[r2SCAN] Au3 Cs1 Pb4 (P4/mmm, No. 123): density = 10.91 g/cm³, energy above competing phases = 40 meV/atom, cohesive energy = 2.95 eV/atom, states at Fermi level = 0.37 per eV per atom
[r²SCAN+rVV10] Ga2 Mg1 S4 (P-3m1, No. 164): calculated band gap = 1.7 eV
[r²SCANh, of the electrons alone, at long wavelengths] K1 O2 Tb1 (R-3m, No. 166): birefringence = 0.139, refractive index = 1.810
[r2SCAN] Ag1 K1 Se1 (P4/nmm, No. 129): magnetic moment = 0.0 μB/atom
[r2SCAN] Sc4GeSe3 (Pm-3m): ratio of the second-greatest to the greatest of the three principal plasma energies = 1, share of sunlight that a flat surface absorbs = 55 %, transmittance of daylight through a film 200 nm thick = 0.00 %, plasmonic quality −ε1/ε2 at 555 nm = 0.00, reflectance at 555 nm = 35 %, contrast of the reflectance between polarisations at 555 nm = 0 points
[r²SCAN+rVV10] Al1 Te4 Y5 (I4/m, No. 87): width of the hyperbolic range of photon energy = 0.00 eV, chroma C* = 6, lightness L* = 65, redness a* = -2, yellowness b* = 6, least plasma energy over polarisations = 3.25 eV
[r²SCAN+rVV10] Cl1 Ge1 H1 O1 (C2/m, No. 12): magnetic moment = 0.0 μB/atom
[r²SCAN+rVV10] Y5SbTe4 (I4/mmm): density = 6.13 g/cm³, energy above competing phases = 22 meV/atom, cohesive energy = 4.99 eV/atom, states at Fermi level = 0.45 per eV per atom